[r2SCAN+rVV10] HfSc2MgTe6 (P-31c): rigidity modulus = 26 GPa, Young's modulus E = 64 GPa
[r2SCAN] CuTe (P-3m1): rigidity modulus = 9 GPa, Young's modulus E = 24 GPa